HISS predicts that the (001) face of Zr6Ru5Pd (Immm) (20.7 Å slab) has a WF of 4.18 eV. PET-OMat-S (machine-learned potential) gives Y8Ge5Sn (I-4) a formation enthalpy of -0.87 eV atom⁻¹. rVV10 gives Ca4H2F2BrCl3 (Fmm2) a me* of 0.61 m_e. MACE-MPA-0 (machine-learned potential) predicts that Rb4KI5 (I4/mmm) has a volume of 50.6 Å³ per atom. r2SCAN predicts that Sr2CoAuN (P4/mmm) has a lattice parameter along the a axis of 5.397 angstrom and a lattice parameter c of 3.526 angstrom. r2SCAN predicts that Pt6NiZn2 (Fmmm) has a frequency of the lowest Γ-point optical mode (negative values denote imaginary frequencies) of 86.14 cm^-1. r2SCAN-L gives Mg substituting for Cu in SrCu4As2 (P42/mnm) (1 in 16) (remark: doubtful: it includes the strain energy of another functional's geometry) a substitutional energy of -0.64 eV. PBEsol predicts that neutral Pt on the Ru site (PtRu) in Ti2RuPt5 (Pbam) (simulation box of 32 atoms) has a DOS within ~0.4 eV of EF of 0.490 states/eV per atom. r2SCAN gives the (100) face of Ba3Sr2Ca (Cmmm) (13.3 Å slab) a mean nearest-neighbour (NN) spacing of 4.103 angstrom, a slab thickness between the outermost nuclei of 10.59 angstrom and a minimum interatomic distance of 3.978 angstrom. PBEsol gives the (100) face of MgNi2P2 (I4/mmm) (7.6 Å slab) a WF of 4.48 eV. vdW-DF2 predicts that Y3ZnGa3Ge2 (P-62m) (remark: doubtful: it includes the strain energy of another functional's geometry) has a formation enthalpy of -0.43 eV atom⁻¹. PBEsol gives a Lu atom occupying a Hf lattice site (LuHf) in NaBiHf2O6 (C2/m) (1 out of 6) a substitutional energy of 1.86 eV. SCAN gives the (111) face of Mg2RuH6 (Fm-3m) (7.6 Å slab) (remark: doubtful: it includes the strain energy of another functional's geometry) a surface energy σ of 0.55 J/m². PBEsol predicts that Sc5FeZn4 (P4/mmm) has a single-crystal elastic constant C33 of 118.9 GPa, a single-crystal elastic constant C44 of 62.26 GPa, a ν_VRH of 0.283, a vL (polycrystal) of 5.406 km s⁻¹, a polycrystalline transverse sound velocity of 2.972 km s⁻¹ and a Debye temperature from elastic constants of 381.7 K. rVV10 gives a Sb atom occupying a Se lattice site (SbSe) (site 2 of 3) in Sn2GeS3Se3 (P3m1) (1 out of 12) a substitutional energy of 0.87 eV. vdW-DF-cx predicts that the (010) surface of Ti3InN (C2/m) (4.1 Å film) has a WF of 3.32 eV. PBEsol gives the (110) face of Ru5GeSi4 (P4/mmm) (4.1 Å slab) a surface energy σ of 2.02 J/m². HSE06 predicts that a neutral Ag vacancy (site 3 of 3) in Ba2Ag4Bi3Sb (P-4m2) (30-atom cell) has a DOS within ~0.4 eV of EF of 0.349 states/eV per atom. SG4 predicts that SnBr2 (tin dibromide) (P6_3/m) (remark: doubtful: it includes the strain energy of another functional's geometry) has a formation enthalpy of -0.83 eV atom⁻¹. Measurements on SnBr2 (Pnma) find a formation enthalpy of -63.6 kcal/mol, or -0.919 eV/atom (single crystal, 298 K). MACE-MPA-0 (machine-learned potential) gives a neutral O interstitial in Ba2CaAu3Sn4 (P-4m2) (30-atom cell, from the pure elements) a defect formation energy of -3.32 eV. PBEsol predicts that a neutral Y vacancy (14-fold site) in Y3Sb (P1) (32-atom cell) has a DOS within ~0.4 eV of EF of 1.366 states/eV per atom. HSE06 predicts that CdHg4SeTe4 (Imm2) (remark: doubtful: it includes the strain energy of another functional's geometry) has a formation enthalpy of -0.34 eV atom⁻¹. r2SCAN+rVV10 predicts that a neutral Te monovacancy (VTe) (site 5 of 6) in a sheet of BiIn2SbTe6 (pure-element reservoirs, 20-atom supercell) has a defect formation energy of 1.22 eV. r2SCAN+SOC predicts that neutral Sn on the Bi site (SnBi) in In9SnBi2 (P4/mmm) (simulation box of 24 atoms) (remark: doubtful: the cells may differ in a second way, such as a distortion that only some of them made, so their differences needn't come from the stated change) has a DOS within ~0.4 eV of EF of 0.452 states/eV per atom. vdW-DF2 predicts that Ti3Co2Ga3 (P31m) has a DOS within ~0.4 eV of EF of 0.613 states/eV per atom. WC gives the (110) surface of MnRu2As (Fm-3m) (8.4 Å film) (remark: doubtful: it includes the strain energy of another functional's geometry) a surface energy σ of 1.61 J/m². r2SCAN predicts that a Ge atom occupying an In lattice site (GeIn) (6-fold site) in MgIn2O4 (magnesium indate) (Imma) (1 out of 8) has a lattice parameter along the a axis of 6.227 angstrom, a b lattice parameter of 6.320 angstrom, a lattice parameter c of 8.756 angstrom, an average distance from the dopant site to its 6 nearest neighbors of 1.937 angstrom and a relative change in volume per atom of -1.828 %. LDA predicts that a neutral Si vacancy (site 1 of 2) in SnGe11Si2 (Cm) (42-atom cell, from the pure elements) (remark: doubtful: it includes the strain energy of another functional's geometry) has a defect formation energy of 2.35 eV. r2SCAN predicts that an Ag atom occupying a Zn lattice site (AgZn) in Rh4NiZnIn2 (P4/mmm) (1 out of 4) has a DOS within ~0.4 eV of EF of 0.524 states/eV per atom, a spin polarisation of the electronic states near the Fermi level of -45.91 %, a total spin moment per cell of 9.337 μ_B and a highest spin moment of any atom of 1.160 μ_B. LDA gives Sc3Si2 (P4/mbm) a DOS within ~0.4 eV of EF of 0.934 states/eV per atom. LDA gives MnPt7Si2 (I4/mmm) (remark: not the ground state) a magnetic moment of 0.42 μB per atom. PBEsol gives a Co atom occupying a Si lattice site (CoSi) in Ba3SiO5 (tribarium silicate) (I4/mcm) (1 out of 4) a total spin moment per cell of 5 μ_B and a highest spin moment of any atom of 2.835 μ_B.